1. berlinite-type boron orthophosphate(11-24): r2SCAN specific surface energy 1.04 J/m²
2. pyrochlore terbium titanate: r2SCAN mean atomic volume 11.8 Å³ per atom